Calculated properties

- Zr$_5$W (C2/m): r2SCAN ρ 8.094 g cm⁻³, avg. NN distance r$_{NN}$ 2.892 Å, length of lattice vector a 11.14 Å, b 3.430 Å, c-axis lattice parameter 7.327 Å, β (conventional cell) 110.3 °
- SrAu$_2$Al (R$\bar{3}$m): r2SCAN ρ 8.887 g cm⁻³, avg. NN distance r$_{NN}$ 2.823 Å, length of lattice vector a 4.477 Å, c-axis lattice parameter 16.42 Å, mean distance between the gold site and the 6 closest atoms 2.750 Å
- Pb$_6$SSe$_3$Te$_2$ (C2/m): r2SCAN ρ 7.946 g cm⁻³, avg. NN distance r$_{NN}$ 3.076 Å, length of lattice vector a 19.32 Å, b 4.432 Å, c-axis lattice parameter 8.866 Å, β (conventional cell) 103.4 °
- ordered BaZn$_2$AlSi$_{0.5}$Ge$_{0.5}$ (Amm2): r2SCAN ρ 5.279 g cm⁻³, avg. NN distance r$_{NN}$ 2.762 Å, length of lattice vector a 6.349 Å, b 6.344 Å, c-axis lattice parameter 10.79 Å, mean separation ⟨d⟩ between germanium and its 5 closest neighbors 2.689 Å
- Sn$_3$N$_4$ (tin nitride) (Pnma): r2SCAN ρ 7.671 g cm⁻³, avg. NN distance r$_{NN}$ 2.109 Å, length of lattice vector a 10.32 Å, b 3.258 Å, c-axis lattice parameter 10.61 Å, mean first-shell distance ⟨R⟩ for the Sn site 2.297 Å [measured: Sn3N4 (γ, spinel, Fd-3m): density = 7.42 g/cm³]
- Nb3Sb (Pm-3n), +1.2% biaxial strain in the (110) plane: r2SCAN ρ 8.910 g cm⁻³, avg. NN distance r$_{NN}$ 2.722 Å, minimum first-shell distance around Nb 2.636 Å, longest Nb–X distance (X = first-shell neighbor) 3.277 Å, relative change in the (110) interplanar spacing -1.018 % [measured: unstrained Nb3Sb (β-W, Pm-3n): density = 9.126 g/cm³]
- Ta$_2$ZrGe$_6$ (C222): r2SCAN ρ 9.872 g cm⁻³, avg. NN distance r$_{NN}$ 2.680 Å, length of lattice vector a 5.037 Å, b 8.668 Å, c-axis lattice parameter 6.849 Å, mean distance between the zirconium site and the 10 closest atoms 2.836 Å
- GaAl$_4$P$_4$N (P1): r2SCAN ρ 2.910 g cm⁻³, avg. NN distance r$_{NN}$ 2.149 Å, length of lattice vector a 5.249 Å, b 6.417 Å, c-axis lattice parameter 6.417 Å, mean separation ⟨d⟩ between phosphorus and its 4 closest neighbors 2.361 Å
- Ru$_3$Zn$_2$Si (Cmmm): r2SCAN ρ 9.809 g cm⁻³, avg. NN distance r$_{NN}$ 2.500 Å, length of lattice vector a 4.212 Å, b 12.72 Å, c-axis lattice parameter 2.921 Å, mean distance between the zinc site and the 14 closest atoms 2.754 Å
- Ba₂RuSnO₆ (barium ruthenium tin oxide) (P4/mmm): PBEsol ρ 7.398 g cm⁻³, avg. NN distance r$_{NN}$ 2.174 Å, length of lattice vector a 4.012 Å, c-axis lattice parameter 8.234 Å, mean distance between the ruthenium site and the 6 closest atoms 2.011 Å
- Gd$_3$RbNa$_2$S$_6$ (C2/m): PBEsol ρ 4.497 g cm⁻³, avg. NN distance r$_{NN}$ 2.801 Å, length of lattice vector a 6.969 Å, b 12.07 Å, c-axis lattice parameter 7.363 Å, β (conventional cell) 108.4 °
- Tl$_2$SBr$_3$Cl$_3$ (Fmm2): HSE06 ρ 4.907 g cm⁻³, avg. NN distance r$_{NN}$ 2.643 Å, length of lattice vector a 10.11 Å, b 10.28 Å, c-axis lattice parameter 10.25 Å, mean nearest-neighbour (NN) separation for chlorine 2.305 Å
- Ga3BAsSb2P (Pm): r2SCAN ρ 5.318 g cm⁻³, avg. NN distance r$_{NN}$ 2.297 Å, length of lattice vector a 5.610 Å, b 3.964 Å, c-axis lattice parameter 7.996 Å, β (conventional cell) 90.19 °
- ScZn3GaS6 (R3m): r2SCAN ρ 3.744 g cm⁻³, avg. NN distance r$_{NN}$ 2.333 Å, length of lattice vector a 3.794 Å, c-axis lattice parameter 53.70 Å
- VSiW (I4mm): r2SCAN ρ 10.56 g cm⁻³, avg. NN distance r$_{NN}$ 2.624 Å, length of lattice vector a 3.184 Å, c-axis lattice parameter 8.151 Å, mean distance between the silicon site and the 8 closest atoms 2.634 Å
- CuRhPt$_4$Al$_6$ (I4/mmm): r2SCAN ρ 10.81 g cm⁻³, avg. NN distance r$_{NN}$ 2.548 Å, length of lattice vector a 4.080 Å, c-axis lattice parameter 20.46 Å, mean distance between the copper site and the 8 closest atoms 2.588 Å
- Cs$_4$Cu$_2$AuAg (Pmm2): r2SCAN ρ 4.936 g cm⁻³, avg. NN distance r$_{NN}$ 2.996 Å, length of lattice vector a 4.950 Å, b 5.552 Å, c-axis lattice parameter 11.79 Å, mean separation ⟨d⟩ between gold and its 2 closest neighbors 2.522 Å
- ordered Zn$_{0.5}$Hg$_{0.5}$SnAs$_2$ (I$\bar{4}$): r2SCAN ρ 6.207 g cm⁻³, avg. NN distance r$_{NN}$ 2.537 Å, length of lattice vector a 5.996 Å, c-axis lattice parameter 11.95 Å, mean separation ⟨d⟩ between mercury and its 4 closest neighbors 2.641 Å, mean separation ⟨d⟩ between zinc and its 4 closest neighbors 2.480 Å
- VCu$_3$ (Fm$\bar{3}$m): r2SCAN ρ 8.428 g cm⁻³, avg. NN distance r$_{NN}$ 2.491 Å, length of lattice vector a 5.753 Å, mean distance between the copper site and the 12 closest atoms 2.619 Å
- WMnCrAl (F-43m): r2SCAN ρ 10.08 g cm⁻³, avg. NN distance r$_{NN}$ 2.571 Å, length of lattice vector a 5.938 Å, mean distance between the chromium site and the 8 closest atoms 2.571 Å
- ZnIn4As4S (R3m): r2SCAN ρ 5.285 g cm⁻³, avg. NN distance r$_{NN}$ 2.553 Å, length of lattice vector a 4.250 Å, c-axis lattice parameter 51.59 Å, mean distance between the arsenic site and the 4 closest atoms 2.608 Å
- TiTe$_3$ (titanium tritelluride) (P2$_1$/m): r2SCAN+D3(BJ) ρ 6.624 g cm⁻³, avg. NN distance r$_{NN}$ 2.815 Å, length of lattice vector a 5.867 Å, b 3.732 Å, c-axis lattice parameter 9.965 Å, β (conventional cell) 98.29 °
- ordered Sr$_{0.5}$Ca$_{0.5}$Al$_{0.5}$Ga$_{0.5}$ (F$\bar{4}$3m): PBEsol ρ 3.521 g cm⁻³, avg. NN distance r$_{NN}$ 3.251 Å, length of lattice vector a 7.509 Å, mean distance between the aluminum site and the 8 closest atoms 3.251 Å
- ordered Mg$_2$PtSn$_{0.5}$Ge$_{0.5}$ (P$\bar{6}$m2): r2SCAN ρ 7.565 g cm⁻³, avg. NN distance r$_{NN}$ 2.695 Å, length of lattice vector a 4.509 Å, c-axis lattice parameter 8.460 Å, mean first-shell distance ⟨R⟩ for the Pt site 2.781 Å
- Zr$_2$NbB$_6$ (P6/mmm): PBEsol ρ 6.457 g cm⁻³, avg. NN distance r$_{NN}$ 2.027 Å, length of lattice vector a 5.427 Å, c-axis lattice parameter 3.430 Å, mean distance between the niobium site and the 12 closest atoms 2.482 Å
- La$_4$IrIn$_3$ (Pmm2): r2SCAN ρ 7.410 g cm⁻³, avg. NN distance r$_{NN}$ 2.990 Å, length of lattice vector a 4.580 Å, b 4.705 Å, c-axis lattice parameter 11.36 Å, mean distance between the iridium site and the 9 closest atoms 3.128 Å
- FeCu$_2$Ga$_4$ (I4/mmm): r2SCAN (remark: doubtful: a missing or small moment may come from starting with too little spin, or none) ρ 7.910 g cm⁻³
- BaYPd2P2 (P-3m1): r2SCAN ρ 6.453 g cm⁻³, avg. NN distance r$_{NN}$ 2.681 Å, length of lattice vector a 4.185 Å, c-axis lattice parameter 8.500 Å, mean distance between the yttrium site and the 12 closest atoms 3.049 Å
- CuInSn (P4/nmm): r2SCAN ρ 7.678 g cm⁻³, avg. NN distance r$_{NN}$ 2.750 Å, length of lattice vector a 4.485 Å, c-axis lattice parameter 6.388 Å, d$_{min}$(Sn–any atom) 2.744 Å
- CuNiCo$_4$ (F$\bar{4}$3m): r2SCAN ρ 8.578 g cm⁻³, avg. NN distance r$_{NN}$ 2.434 Å, length of lattice vector a 6.520 Å, mean distance between the copper site and the 16 closest atoms 2.733 Å
- WNi$_4$Al$_3$ (I4/mmm): r2SCAN ρ 8.419 g cm⁻³, avg. NN distance r$_{NN}$ 2.508 Å, length of lattice vector a 4.183 Å, c-axis lattice parameter 11.26 Å, mean distance between the nickel site and the 8 closest atoms 2.521 Å
- Ru2Co2PtNi (P4/mmm): r2SCAN ρ 12.36 g cm⁻³, avg. NN distance r$_{NN}$ 2.540 Å, length of lattice vector a 3.033 Å, c-axis lattice parameter 8.382 Å, mean distance between the ruthenium site and the 8 closest atoms 2.522 Å